First-principles data

When Mg₂ZnS₃ (Cc) is calculated with r2SCAN, the bulk modulus is 65 GPa. When BeAl₂SiN₄ (Pc) is calculated with r2SCAN+rVV10, the bulk modulus is 223 GPa. When FeCoSi (Pnma) is calculated with PBEsol, the bulk modulus is 239 GPa. We ran r2SCAN+rVV10 on AgGa(SeO4)2 (C2/m) and found that its bulk modulus is 60 GPa. When K₆Li₂MnMo₆O₂₄·12H₂O (R-3m) is calculated with r2SCAN+U+rVV10, the bulk modulus is 41 GPa. When SrSeO3 (P21/m) is calculated with r2SCAN, the bulk modulus is 58 GPa. When CrGeSbO₆ (P-42₁m) is calculated with r2SCAN+U, the bulk modulus is 221 GPa. When Ti₂Mn₄Al₃ (I4/mmm) is calculated with r2SCAN, the bulk modulus is 82 GPa. We ran r2SCAN on CuAl₂S₄ (Fd-3m) and found that its bulk modulus is 94 GPa. When chalcopyrite LiInTe2 (I-42d) is calculated with r2SCAN+rVV10, the bulk modulus is 28 GPa. When Fe5NiB2 (I4/mcm) is calculated with r2SCAN, the bulk modulus is 191 GPa. We ran PBEsol on NdTiGe (P4/nmm) and found that its bulk modulus is 78 GPa.